First-principles data

tetragonal ordered CdSe0.5Te0.5 (P-4m2), -2.4% biaxial strain in the (001) plane, other dimensions held | PBE+SOC (remark: without LO-TO splitting) | highest Γ-point phonon frequency: 183 cm⁻¹
hcp Ni (P63/mmc) | LDA (remark: doubtful) | ⟨v_F⟩: 2.082 10⁵ m/s
monoclinic ordered Hf0.5Zr0.5GeO4 (Cm) | r2SCAN | conduction-band effective mass: 0.61 m0
trigonal InYAl4N6 (P3m1) | PBEsol | ρ: 4.421 g/cm³ | ⟨d_NN⟩: 1.934 Å | a-axis length: 3.272 Å | lattice constant c: 16.03 Å | average nearest-neighbor distance at the 4-coordinate Y site: 2.168 Å
monoclinic Tl2ZnTiS4 (C2/m) | HSE06 | calculated E_g: 1.05 eV
cubic CoAl (P213), +3.6% shear strain between [110] and [001] | EAM (force field) | total energy per atom referenced to zero strain: 3.381 meV per atom | shear stress σ_s: 2.716 GPa
orthorhombic CoAgCu (Imm2) | LDA | calculated E_g: 0.00 eV
orthorhombic LaNiZnSi (Cmmm) | PBE | near-Fermi-level density of states (DOS, window half-width ≈ 0.2 eV): 0.778 states/eV per atom